DFT results

## gas-phase protolysis NiCp2 + CH3C(O)OH → Ni(CH3C(O)O)Cp + CpH
r2SCAN-D4//ωB97X-D3(BJ) results
remark: the same calculation in ωB97M-V missed its lab check on activation energies
activation enthalpy at 298 K (from separated reactants, triplet path): 49.3 kJ/mol

## the gas-phase protolysis RuF5 + H2O2 → Ru(OOH)F4 + HF
PW6B95-D3(BJ)//ωB97X-D3(BJ) (ωB97X-V for some structures) results
remark: the same calculation in ωB97M-V missed its lab check on activation energies
activation enthalpy at 298 K (from separated reactants, quartet path): -25.6 kJ/mol